DFT results

[PBEsol] scandium zinc nitride (Sc3ZnN) (space group Cmcm), (110) face, slab thickness = 6.3 Å: density of states N(E) averaged over approximately EF ± 0.2 eV = 0.944 states/eV per atom
[HSE06] yttrium platinum telluride (Y5PtTe4) (space group I4/mmm), (110) face, slab thickness = 8.9 Å: density of states N(E) averaged over approximately EF ± 0.2 eV = 0.498 states/eV per atom
[rev-vdW-DF2] Ir-Rh-Zn compound IrRh2Zn (space group I-4m2): density of states N(E) averaged over approximately EF ± 0.2 eV = 0.684 states/eV per atom, avg. Fermi velocity vF = 3.598 10⁵ m/s
[HSE06] Sc-Cu-Sn compound Sc2Cu2Sn (space group P4/mbm), (100) face, slab thickness = 3.5 Å: density of states N(E) averaged over approximately EF ± 0.2 eV = 0.669 states/eV per atom
[LDA] strontium palladium phosphide (SrPdP) (space group P-6m2), (11-20) face, slab thickness = 6.1 Å: density of states N(E) averaged over approximately EF ± 0.2 eV = 1.042 states/eV per atom
[r2SCAN] YNiGe2 (space group Cmcm), (100) surface, 6.1 Å film: density of states N(E) averaged over approximately EF ± 0.2 eV = 0.821 states/eV per atom
[WC] Pd-Au-In compound PdAu2In (space group I-4m2): density of states N(E) averaged over approximately EF ± 0.2 eV = 0.400 states/eV per atom, avg. Fermi velocity vF = 8.585 10⁵ m/s
[rMS-RPBEl] Fe-Pt-Pd-Ni compound Fe4Pt2Pd2Ni, film, in (100) orientation,, film thickness ~11 Å, plane indexed on the ordered lattice: density of states N(E) averaged over approximately EF ± 0.2 eV = 0.741 states/eV per atom, spin polarization near EF = -46.28 %, maximum local spin moment = 3.159 μ_B
[r2SCAN] V-Pd compound VPd (space group P4/mmm), (110) face, slab thickness = 3.8 Å: density of states N(E) averaged over approximately EF ± 0.2 eV = 1.301 states/eV per atom
[LDA] Y-Ru-Cu compound Y5RuCu4, film, in (110) orientation,, about 7 Å thick, with gold in place of the outermost copper: density of states N(E) averaged over approximately EF ± 0.2 eV = 0.777 states/eV per atom
[LDA] Zn-In compound ZnIn8 (space group I4/mmm), (110) face, slab thickness = 14.0 Å (remark: doubtful): density of states N(E) averaged over approximately EF ± 0.2 eV = 0.389 states/eV per atom
[WC] lanthanum palladium germanide (LaPd4Ge2) (space group P42/mnm), (001) face, slab thickness = 7.9 Å: density of states N(E) averaged over approximately EF ± 0.2 eV = 0.771 states/eV per atom